DFT results

compound & symmetry & system & method & result \\
\hline
hexagonal Mg2IrAl3 & P63/mmc & - & r2SCAN+rVV10 & density of states within about 0.4 eV of the Fermi level 0.373 states/eV per atom \\
MgMnPt2 & Pmmm & at 3 GPa & rSCAN & density of states within about 0.4 eV of the Fermi level 0.288 states/eV per atom; largest spin moment on one atom 4.081 μB \\
monoclinic ZrVO4 & Pc & - & DFT-PBEsol & density of states within about 0.4 eV of the Fermi level 0.345 states/eV per atom; spin polarisation near the Fermi level 93.80 %; largest spin moment on one atom 0.812 μB \\
monoclinic Mg3La3AlGa2Si3 & C2 & - & DFT-HSE06 & density of states within about 0.4 eV of the Fermi level 0.304 states/eV per atom \\
monoclinic Y6P3TeS2 & C2/m & +1.12% shear deformation between [100] and [010] & DFT-HSE06 & density of states within about 0.4 eV of the Fermi level 0.288 states/eV per atom; energy relative to the unstrained cell 0.543 meV/atom; shear stress 0.669 GPa \\
orthorhombic CaCuO2 & Cmmm & - & PBEsol+SOC & density of states within about 0.4 eV of the Fermi level 0.195 states/eV per atom \\
cubic Co3NiSi8 & Pm-3m & biaxial ε∥ = +4.5%, (110) plane & HISS & density of states within about 0.4 eV of the Fermi level 0.212 states/eV per atom; energy relative to the unstrained cell 39.38 meV/atom; mean in-plane stress, positive in tension 11.06 GPa \\
Hg7Se4Te3 & R3m & on the lattice of Pb7Se4Te3 & DFT-r2SCAN & density of states within about 0.4 eV of the Fermi level 0.089 states/eV per atom \\
triclinic Au6ZnCu2 & P-1 & - & DFT-HSE06 & density of states within about 0.4 eV of the Fermi level 0.239 states/eV per atom \\
orthorhombic NbAl & Pnma & - & r2SCAN-L & density of states within about 0.4 eV of the Fermi level 0.558 states/eV per atom \\
A15 Ti3Ir & Pm-3n & - & rMS-RPBEl & density of states within about 0.4 eV of the Fermi level 1.287 states/eV per atom \\
monoclinic BaMgPdCd & Cm & - & DFT-HSE06 & density of states within about 0.4 eV of the Fermi level 0.483 states/eV per atom \\
orthorhombic Ta5Pd & Cmmm & - & rSCAN & density of states within about 0.4 eV of the Fermi level 0.866 states/eV per atom \\
trigonal Ti2V3S4Se6 & P3m1 & - & DFT-PBEsol & density of states within about 0.4 eV of the Fermi level 0.591 states/eV per atom; spin polarisation near the Fermi level 22.32 %; largest spin moment on one atom 1.306 μB \\
cubic Nb6RuIr & Pm-3 & - & DFT-r2SCAN & density of states within about 0.4 eV of the Fermi level 0.632 states/eV per atom; shear modulus (Hill average) 101.5 GPa; Young's modulus (Hill average) 265.4 GPa; highest zone-centre vibration of the computed cell 314.8 cm⁻¹; energy of mixing from Nb3Ir and Nb3Ru in the Pm-3n structure -7.166 meV/atom; Poisson's ratio (Hill average) 0.307 \\
MgZrBi & P4/nmm & - & r2SCAN+SOC & density of states within about 0.4 eV of the Fermi level 0.436 states/eV per atom \\
Sr2Au3Si & Pmm2 & - & AM05 & density of states within about 0.4 eV of the Fermi level 0.477 states/eV per atom \\
orthorhombic YTiB4 & Pmmm & - & DFT-HSE06 & density of states within about 0.4 eV of the Fermi level 0.179 states/eV per atom \\
cubic Ag4Cu4BiSb3 & P-43m & - & r2SCAN+rVV10 & density of states within about 0.4 eV of the Fermi level 0.360 states/eV per atom \\
cubic PdSi2 & Fm-3m & - & DFT (LDA) & density of states within about 0.4 eV of the Fermi level 0.297 states/eV per atom \\
Nb8AsP7 & Cmm2 & -0.8% biaxial strain in the (010) plane & DFT-r2SCAN & density of states within about 0.4 eV of the Fermi level 0.220 states/eV per atom; energy relative to the unstrained cell 2.102 meV/atom; mean in-plane stress, positive in tension -2.628 GPa \\
Sc3CSn & Pm-3m & - & DFT-HSE06 & density of states within about 0.4 eV of the Fermi level 0.380 states/eV per atom \\
Sr2Pd2FeRuGe4 & C222 & - & optB86b-vdW & density of states within about 0.4 eV of the Fermi level 0.555 states/eV per atom \\
tetragonal Hf2Pd3Ag & P4mm & - & DFT-r2SCAN & density of states within about 0.4 eV of the Fermi level 0.379 states/eV per atom \\